Task: estimate the PBEsol, at the ground state's structure result for ZrLa₂O₅ (Pnma).
Answer: estimated depth of Ce³⁺'s 5d level below the conduction band 0.47 eV

Task: estimate the PBEsol, at the ground state's structure result for Gd₃KO₂NI₃ (C2/m) (site: Gd3).
Answer: estimated depth of Ce³⁺'s 5d level below the conduction band 0.20 eV

Q: What does PBEsol, at the ground state's structure give for YAlB₂O₆ (R3̄)?
A: The estimated depth of Ce³⁺'s 5d level below the conduction band is 0.96 eV.

Q: What does PBEsol, at the ground state's structure give for ScLu₂Ba₄HO₇I₂ (I4mm)?
A: The estimated depth of Ce³⁺'s 5d level below the conduction band is 0.74 eV.

Task: estimate the r²SCAN+U, at the ground state's structure result for GdLiSi₂N₄ (Pc).
Answer: estimated depth of Ce³⁺'s 5d level below the conduction band 0.36 eV

Task: estimate the PBEsol, at the ground state's structure result for HfAl₃ScY₂CaO₁₂ (Ibca).
Answer: estimated depth of Ce³⁺'s 5d level below the conduction band 0.68 eV

Q: What does PBEsol, at the ground state's structure give for K3GdBr6 (P21/c)?
A: The estimated depth of Ce³⁺'s 5d level below the conduction band is 1.21 eV.

Q: What does r²SCAN+U, at the ground state's structure give for CuCa₃Sr₃Li₈P₃N₁₂ (P2₁)?
A: The estimated depth of Ce³⁺'s 5d level below the conduction band is 0.69 eV.